DFT results

Compound	Space group	Case	Functional	Remark	Result
amorphous In-Zn oxide (In:Zn = 1:2)	-	Zn atom (bonded to 4 O; 3.99 Å from the defect) at an O vacancy holding one H (charge +1; as H on metal; the missing O was bonded to 2 In and 1 Zn; nearest metals Zn at 1.8 Å, In at 2.0 Å, In at 2.3 Å, In at 3.2 Å and Zn at 3.5 Å)	DFT (r2SCAN)	such values missed their lab check; a learned potential made the glass	⁶⁷Zn NMR quadrupolar coupling parameter C_Q -22.9 MHz; electric-field-gradient (EFG) asymmetry η 0.86
diamond cubic Si	Fd-3m	C on Si's site next to Sb on Si's site, net spin 1 μB at charge 0 and 0 μB at charge -1	DD-r²SCAN + one-dimensional multiphonon theory with HSE06 coupling	such values missed their lab check badly, and real capture can be far faster	σn (direct multiphonon, 300 K, q = 0) 1.1e-14 cm²